Calculations on chalcopyrite zinc tin diphosphide (under 3 GPa pressure) with GGA-PBEsol yield a volume of 21 Å³ per atom.